Within HSE06 ΔSCF on r2SCAN+rVV10 geometries, a Cl atom (in Cl3Hf; bonded to Hf; Cl-Hf 2.32 Å) of the adsorbed product of the step HfCl4 → HfCl3* + Cl* on bare (111) surface of cubic bixbyite In2O3 (θ = 0.56 nm⁻²) (remark: its lab check passed, but had no case like this; the product may have lower forms) is found to have a core-level Cl 2p3/2 binding energy (from the vacuum level of the adsorbate-free surface, calibrated to one measured line) of 203.67 eV. A Cl atom (bonded to Cl) of intact adsorbed Cl2 on O-covered Ir(111) (0.25 ML, fcc sites, 2×2) (θ = 0.98 nm⁻²) was studied in r2SCAN ΔSCF on r2SCAN+rVV10 geometries (remark: at best metastable, as a reacted form is lower), where its core-level Cl 2p3/2 binding energy (from the Fermi level, calibrated to one measured line) equals 195.94 eV. A Cl atom (bonded to Ta; accepting an H bond from O; one of 4 alike) of intact adsorbed TaCl5 on Al2O3 (amorphous, 7.2 surface OH per nm²) (θ = 0.90 nm⁻²) was studied in PBEsol ΔSCF on r2SCAN+rVV10 geometries (remark: its lab check passed, but had no case like this; one small patch, and a learned potential made the glass; the surface is metastable, as it has a lower form; a bond of the surface opens), where its core-level Cl 2p3/2 binding energy (from the vacuum level of the adsorbate-free surface, calibrated to one measured line) equals 203.27 eV. Within PBEsol ΔSCF on r2SCAN+rVV10 geometries, a Cl atom (bonded to 3 Ru of the surface; one of 3 alike) of the adsorbed product of the step MoCl3* → MoCl2* + Cl* (earlier: MoCl5 dissociates at its bond to Cl, then the fragment gives Cl to the face) on Ru(0001) (clean surface) (θ = 0.99 nm⁻²) (remark: its lab check passed, but had no case like this; the product may have lower forms) is found to have a core-level Cl 2p3/2 binding energy (from the Fermi level, calibrated to one measured line) of 198.96 eV. Within PBEsol ΔSCF on r2SCAN+rVV10 geometries, a Cl atom (bonded to Al; accepting 2 H bonds from N) of intact adsorbed AlMe2Cl on β-Si3N4 (0001) facet functionalized with NH2 at 6.0/nm² and NH at 6.0/nm² (θ = 0.67 nm⁻²) (remark: its lab check passed, but had no case like this) is found to have a core-level Cl 2p3/2 binding energy (from the vacuum level of the adsorbate-free surface, calibrated to one measured line) of 202.62 eV. Within RPBE ΔSCF on r2SCAN+rVV10 geometries, a Cl atom (bonded to 3 Co of the surface) of reacted MoCl5 (split into Cl4Mo (on Co) and Cl (on Co)) on Co(0001) (clean surface) (θ = 1.19 nm⁻²) (remark: its lab check passed, but had no case like this; other products may be lower) is found to have a core-level Cl 2p3/2 binding energy (from the Fermi level, calibrated to one measured line) of 198.55 eV. Within PBEsol ΔSCF on r2SCAN+rVV10 geometries, a Cl atom (bonded to Al and 2 Ru of the surface) of reacted SiCl2 (split into ClSi (on Al and Ru) and Cl (on Al and Ru)) on bare RuAl (110) substrate (θ = 1.00 nm⁻²) (remark: its lab check passed, but had no case like this; other products may be lower) is found to have a core-level Cl 2p3/2 binding energy (from the Fermi level, calibrated to one measured line) of 198.95 eV. Within r2SCAN ΔSCF on r2SCAN+rVV10 geometries, a Cl atom (bonded to Hf, and to Si of the surface) of intact adsorbed HfCl4 on bare (010) surface of NiSi (space group Pnma, b < a and b < c) (θ = 0.89 nm⁻²) (remark: its lab check passed, but had no case like this; the thin slab distorts; the surface is metastable, as it has a lower form) is found to have a core-level Cl 2p3/2 binding energy (from the Fermi level, calibrated to one measured line) of 199.46 eV. Within RPBE ΔSCF on r2SCAN+rVV10 geometries, a Cl atom (in Cl3Ti; bonded to Ti, and to Rh of the surface; one of 2 alike) of the adsorbed product of the step TiCl4 → TiCl3* + Cl* on Rh(111) (clean surface) (θ = 1.01 nm⁻²) (remark: its lab check passed, but had no case like this; the product may have lower forms) is found to have a core-level Cl 2p3/2 binding energy (from the Fermi level, calibrated to one measured line) of 198.59 eV. Within PBEsol ΔSCF on r2SCAN+rVV10 geometries, a Cl atom (bonded to Ga of the surface) of the adsorbed product of the step HfCl4 → HfCl3* + Cl* on bare GaAs(110) (coverage 0.74 per nm²) (remark: its lab check passed, but had no case like this; the product may have lower forms) is found to have a core-level Cl 2p3/2 binding energy (from the vacuum level of the adsorbate-free surface, calibrated to one measured line) of 202.89 eV. Within r2SCAN ΔSCF on r2SCAN+rVV10 geometries, a Cl atom (bonded to Mo; Cl-Mo 2.23 Å; one of 2 alike) of intact adsorbed MoCl5 on Mo(110) with one threefold-site O atom per two top-layer Mo atoms (2×1 periodicity) (θ = 0.89 nm⁻²) (remark: its lab check passed, but had no case like this; partly dissociated, with a bond stretched by over 18%; at best metastable, as a reacted form is lower) is found to have a core-level Cl 2p3/2 binding energy (from the Fermi level, calibrated to one measured line) of 198.15 eV. Within PBEsol ΔSCF on r2SCAN+rVV10 geometries, a Cl atom (bonded to Al of the surface; accepting 4 H bonds from N) of reacted SiCl4 (split into Cl3H2NSi (with NH2 from the slab, with no bond to the surface) and Cl (on Al)) on AlN(0001), with NH2 on three in four of the top Al atoms and NH3 on the rest (coverage 1.00 per nm²) (remark: its lab check passed, but had no case like this; the slab has an unscreened polarization field; the slab's own field lowers the top's lines by roughly 0.55 eV against the substrate's; other products may be lower) is found to have a core-level Cl 2p3/2 binding energy (from the vacuum level of the adsorbate-free surface, calibrated to one measured line) of 202.98 eV. A surface Cl atom (bonded to Si; 0.4 Å below the surface's top heavy atom; one of 4 alike) of chlorine-terminated (101) surface of α-cristobalite SiO2 with 4.9 Cl atoms/nm² was studied in HSE06 ΔSCF on r2SCAN+rVV10 geometries (remark: its lab check passed, but had no case like this), where its core-level Cl 2p3/2 binding energy (from the vacuum level, calibrated to one measured line) equals 205.95 eV. A Cl atom (bonded to S; one of 2 alike) of gaseous thionyl chloride (SOCl2) (isolated molecular species) was studied in r2SCAN ΔSCF on r2SCAN+rVV10 geometries, where its core-level Cl 2p3/2 binding energy (from the vacuum level, calibrated to one measured line) equals 206.42 eV, its core-level Cl 2p3/2 binding-energy shift (relative to Cl bonded to H in gaseous HCl) equals -0.97 eV, its initial-state part of the Cl 2p3/2 shift (relative to Cl bonded to H in gaseous HCl) equals 0.60 eV and its final-state (screening) part of the Cl 2p3/2 shift (relative to Cl bonded to H in gaseous HCl) equals -1.57 eV. Within r2SCAN ΔSCF on r2SCAN+rVV10 geometries, a Cl atom (bonded to Zr, and to Cu of the surface; one of 4 alike) of intact adsorbed ZrCl4 on bare Cu(111) (coverage 1.14 per nm²) (remark: its lab check passed, but had no case like this) is found to have a core-level Cl 2p3/2 binding energy (from the Fermi level, calibrated to one measured line) of 198.44 eV. Within PBEsol ΔSCF on r2SCAN+rVV10 geometries, a Cl atom (bonded to Zn, and to Zn of the surface) of intact adsorbed ZnCl2 on clean amorphous InGaZnO4 (θ = 0.86 nm⁻²) (remark: its lab check passed, but had no case like this; one small patch, and a learned potential made the glass) is found to have a core-level Cl 2p3/2 binding energy (from the vacuum level of the adsorbate-free surface, calibrated to one measured line) of 205.07 eV.